Simulation summary

- W in place of one Pd atom in the top plane of the Pd(100) surface: BEEF-vdW on rescaled rev-vdW-DF2 geometries (remark: the same calculation in rev-vdW-DF2 missed its lab check on pure metals) formation energy of substitutional W on the Pd site (referenced to the elemental solids) -0.13 eV, segregation energy E_seg with respect to the same type of site at a depth of 3.9 Å (negative if this site is favoured) 1.08 eV
- elemental silicon-I, (Se_Si–Cl_i) defect complex, charge +1, Cs symmetry, local vibrational mode: the only one, mainly a stretch of Si-Cl: RPBE at r²SCAN's lattice harmonic wavenumber for a supercell of 64 lattice sites with single-k-point sampling 539 cm^-1
- rutile TiO2 with 4 In_Ti and 2 V_O per 8-f.u. cell, lowest arrangement found, stress-free, space group Imma, the ideal rutile cell's axes a ≤ b: PBEsol (remark: the same calculation in PBEsol on the r2SCAN+rVV10 structure missed its lab check; the rutile cell is probably only metastable) optical dielectric constant along the a axis 4.64, electronic dielectric constant ε_∞ along b 4.64, cc component of the high-frequency dielectric tensor ε_∞ 5.34
- hafnium monosilicide(010) surface [Pnma], axes: 6.9 × 3.8 × 5.2 Å: RPBE//rev-vdW-DF2 (remark: not checked against measurements) work function Φ 3.5 eV